Calculated properties

| formula | space group | functional | mean spins by Hirshfeld partitioning (Mn) [μB] |
|---|---|---|---|
| Zr2MnPd | P4/mmm | r2SCAN | 3.29 |